Computed values

According to LDA, PtVTe₄ (No. 10) has a density of states within about 0.2 eV of the Fermi level of 0.660 states/eV per atom, a spin polarisation near the Fermi level of 47.71 % and a largest spin moment on one atom of 1.420 μB.